bare (0001) face of ruthenium, tricarbonyl(2,3-dimethylbutadiene)ruthenium adsorbed on a full inhibitor layer of butylphosphonic acid (bound by BuPO3H2 → PC4H10O3* + ½ H2; 5.7 per nm²), 1.57 nm² cell; transition-state theory on optB88-vdW//r2SCAN+rVV10 (remark: not checked against measurements; the reference layer relaxed to a lower form; with estimated vibrations); log10(k_des/s⁻¹) for molecular desorption at 150 °C 10.4; log10(k_des/s⁻¹) for molecular desorption at 250 °C 12.0; log10(k_des/s⁻¹) for molecular desorption at 350 °C 13.0
Ge(100) (2×1) reconstructed surface with every dimer atom capped by one H, SiH2Cl2 adsorbed, 1.28 nm² cell; transition-state theory on ωB97M-V//r2SCAN+rVV10 (remark: not checked against measurements); log10(k_des/s⁻¹) for molecular desorption at 150 °C 12.1; log10(k_des/s⁻¹) for molecular desorption at 250 °C 12.8
alpha-cristobalite SiO2(101) with 4.9 surface hydroxyls per nm² present as single silanols, bis(ethylcyclopentadienyl)ruthenium adsorbed on a full inhibitor layer of (dimethylamino)trimethylsilane (bound by SiMe3(NMe2) + H* → SiC3H9* + C2H7N; 2.5 per nm²), 1.63 nm² cell; transition-state theory on optB88-vdW//r2SCAN+rVV10 (remark: not checked against measurements; with estimated vibrations); log10(k_des/s⁻¹) for molecular desorption at 150 °C 9.6; log10(k_des/s⁻¹) for molecular desorption at 250 °C 11.3; log10(k_des/s⁻¹) for molecular desorption at 350 °C 12.4
θ-TaN(0001), with a full layer of NH in the places of the next N, H2 adsorbed, 0.89 nm² cell; transition-state theory on optB88-vdW//r2SCAN+rVV10 (remark: not checked against measurements; its electronic state is in doubt); log10(k_des/s⁻¹) for molecular desorption at 250 °C 12.9; log10(k_des/s⁻¹) for molecular desorption at 350 °C 12.9; log10(k_des/s⁻¹) for molecular desorption at 450 °C 12.8
bare W(110), (cyclopentadienyl)trimethoxohafnium adsorbed on a full inhibitor layer of bis(dimethylamino)dimethylsilane (bound by SiMe2(NMe2)2 → SiC4H12N* + C2H6N*; 1.3 per nm²), 1.48 nm² cell; transition-state theory on optB88-vdW//r2SCAN+rVV10 (remark: not checked against measurements; with estimated vibrations); log10(k_des/s⁻¹) for molecular desorption at 150 °C 10.3; log10(k_des/s⁻¹) for molecular desorption at 250 °C 11.8; log10(k_des/s⁻¹) for molecular desorption at 350 °C 12.9
a-HfO2 slab with 6.7 surface OH per nm², tetrakis(dimethylamido)hafnium adsorbed on a full inhibitor layer of pivalic acid (bound by tBuCOOH + OH* → C5H9O2* + H2O; 3.3 per nm²), 1.19 nm² cell; transition-state theory on optB88-vdW//r2SCAN+rVV10 (remark: not checked against measurements; one patch of a glass that a learned potential made; with estimated vibrations); log10(k_des/s⁻¹) for molecular desorption at 150 °C 10.1; log10(k_des/s⁻¹) for molecular desorption at 250 °C 11.8; log10(k_des/s⁻¹) for molecular desorption at 350 °C 13.0
AlN(0001), with NH2 on three in four of the top Al atoms and NH3 on the rest, carrying the product of N-H* + Ru(EtCp)2 → N-Ru(EtCp)* + EtCpH, H2 adsorbed, 1.00 nm² cell; transition-state theory on HSE06-D3(BJ)//r2SCAN+rVV10 (remark: not checked against measurements; the polar slab has an unscreened field; the precursor's own reaction is doubtful; the reference surface relaxed to a lower form); log10(k_des/s⁻¹) for molecular desorption at 150 °C 12.4; log10(k_des/s⁻¹) for molecular desorption at 250 °C 12.4; log10(k_des/s⁻¹) for molecular desorption at 350 °C 12.4; log10(k_des/s⁻¹) for molecular desorption at 450 °C 12.3
a-Si3N4 with 4.3 NH2/nm² and 4.3 NH/nm², tetrakis(dimethylamido)hafnium adsorbed on a full inhibitor layer of benzotriazole (bound by benzotriazole + NH2* → C6H4N3* + NH3; 3.4 per nm²), 1.16 nm² cell; transition-state theory on r2SCAN+rVV10 (remark: not checked against measurements; one patch of a glass that a learned potential made; the slab has a lower form; with estimated vibrations); log10(k_des/s⁻¹) for molecular desorption at 150 °C 11.7
clean (100) surface of TiN, (2,4-dimethylpentadienyl)(ethylcyclopentadienyl)ruthenium adsorbed on a full inhibitor layer of trimethoxy(propyl)silane (bound by Si(nPr)(OMe)3 → SiC5H13O2* + CH3O*; 1.7 per nm²), 1.78 nm² cell; transition-state theory on r2SCAN+rVV10 (remark: not checked against measurements; its electronic state is in doubt; with estimated vibrations); log10(k_des/s⁻¹) for molecular desorption at 150 °C 12.5
hydrogen-terminated silicon (110) surface with one H atom on each topmost Si, B2H6 adsorbed, 1.25 nm² cell; transition-state theory on optB88-vdW//r2SCAN+rVV10 (remark: not checked against measurements); log10(k_des/s⁻¹) for molecular desorption at 150 °C 12.4; log10(k_des/s⁻¹) for molecular desorption at 250 °C 12.8; log10(k_des/s⁻¹) for molecular desorption at 350 °C 13.0; log10(k_des/s⁻¹) for molecular desorption at 450 °C 13.1
a-Ta2O5 slab with 4.7 surface OH per nm², tricarbonyl(trimethylenemethane)ruthenium adsorbed on a full inhibitor layer of (dimethylamino)trimethylsilane (bound by SiMe3(NMe2) + H* → SiC3H9* + C2H7N; 3.9 per nm²), less one molecule per cell,, 1.27 nm² cell; transition-state theory on optB88-vdW//r2SCAN+rVV10 (remark: not checked against measurements; one patch of a glass that a learned potential made; the slab has a lower form; with estimated vibrations); log10(k_des/s⁻¹) for molecular desorption at 150 °C 11.0; log10(k_des/s⁻¹) for molecular desorption at 250 °C 12.3
a-Al2O3 slab with 7.2 surface OH per nm², MoCl5 adsorbed on a full inhibitor layer of butanoic acid (bound by nPrCOOH + OH* → C4H7O2* + H2O; 4.5 per nm²), 1.11 nm² cell; transition-state theory on rev-vdW-DF2//r2SCAN+rVV10 (remark: not checked against measurements; one patch of a glass that a learned potential made; the slab has a lower form; with estimated vibrations); log10(k_des/s⁻¹) for molecular desorption at 250 °C 12.9
bare Cu(111), (cyclopentadienyl)tris(dimethylamido)hafnium adsorbed on a full inhibitor layer of acetylacetone (enol) (bound by Hacac → C5H7O2* + ½ H2; 2.7 per nm²), 1.48 nm² cell; transition-state theory on r2SCAN+rVV10 (remark: not checked against measurements; the inhibitors move aside, over an unknown barrier; with estimated vibrations); log10(k_des/s⁻¹) for molecular desorption at 150 °C 11.9
bare (110) face of molybdenum, tetrakis(dimethylamido)molybdenum adsorbed on a full inhibitor layer of (dimethylamino)trimethylsilane (bound by SiMe3(NMe2) → SiC5H14N* + ½ H2; 2.0 per nm²), 1.54 nm² cell; transition-state theory on optB88-vdW//r2SCAN+rVV10 (remark: not checked against measurements; with estimated vibrations); log10(k_des/s⁻¹) for molecular desorption at 150 °C 10.3; log10(k_des/s⁻¹) for molecular desorption at 250 °C 11.9; log10(k_des/s⁻¹) for molecular desorption at 350 °C 13.0
amorphous TiO2 with 4.1 OH/nm², functionalized by O-H* + MoCl5 → O-MoCl4* + HCl, H2 adsorbed, 1.46 nm² cell; transition-state theory on optB88-vdW//r2SCAN+rVV10 (remark: not checked against measurements; one patch of a glass that a learned potential made); log10(k_des/s⁻¹) for molecular desorption at 350 °C 13.1; log10(k_des/s⁻¹) for molecular desorption at 450 °C 13.1
bare Pt(111), tetrakis(dimethylamido)hafnium adsorbed on a full inhibitor layer of 3-hexyne (bound by hexyne → C6H9* + ½ H2; 3.0 per nm²), 1.67 nm² cell; transition-state theory on rev-vdW-DF2//r2SCAN+rVV10 (remark: not checked against measurements; with estimated vibrations); log10(k_des/s⁻¹) for molecular desorption at 150 °C 12.6
W native oxide, modeled as a-WO3 with 4.1 OH/nm², bis(ethylcyclopentadienyl)ruthenium adsorbed on a full inhibitor layer of (dimethylamino)trimethylsilane (bound by SiMe3(NMe2) + H* → SiC3H9* + C2H7N; 2.7 per nm²), 1.46 nm² cell; transition-state theory on rev-vdW-DF2//r2SCAN+rVV10 (remark: not checked against measurements; one patch of a glass that a learned potential made; with estimated vibrations); log10(k_des/s⁻¹) for molecular desorption at 150 °C 12.3
hydroxylated m-ZrO2(-111) with 4.5 bridging OH/nm², tetrakis(dimethylamido)hafnium adsorbed on a full inhibitor layer of acetylacetone (enol) (bound by Hacac + OH* → C5H7O2* + H2O; 3.0 per nm²), 1.33 nm² cell; transition-state theory on ωB97M-V//r2SCAN+rVV10 (remark: not checked against measurements; with estimated vibrations); log10(k_des/s⁻¹) for molecular desorption at 150 °C 12.2
Cu2O(100) with 5.6 bridging OH per nm² (a model of copper's native oxide), carrying the product of Mo(CO)6 → Mo(CO)5* + CO, H2 adsorbed, 1.43 nm² cell; transition-state theory on rev-vdW-DF2//r2SCAN+rVV10 (remark: not checked against measurements); log10(k_des/s⁻¹) for molecular desorption at 150 °C 12.2; log10(k_des/s⁻¹) for molecular desorption at 250 °C 12.2; log10(k_des/s⁻¹) for molecular desorption at 350 °C 12.1; log10(k_des/s⁻¹) for molecular desorption at 450 °C 12.1
OH-passivated 4H-SiC(0001) (one Si–OH bond per topmost Si), Mo(CO)6 adsorbed, 0.98 nm² cell; transition-state theory on optB88-vdW//r2SCAN+rVV10 (remark: not checked against measurements; on the hexagonally stacked one of this polytype's two terraces); log10(k_des/s⁻¹) for molecular desorption at 150 °C 12.0; log10(k_des/s⁻¹) for molecular desorption at 250 °C 12.9
amorphous MoO3 with 4.1 OH per nm² (a model of molybdenum's native oxide), carrying the product of Mo(CO)6 → Mo(CO)5* + CO, H2 adsorbed, 1.46 nm² cell; transition-state theory on rev-vdW-DF2//r2SCAN+rVV10 (remark: not checked against measurements; one patch of a glass that a learned potential made; the precursor's own reaction is doubtful); log10(k_des/s⁻¹) for molecular desorption at 450 °C 13.1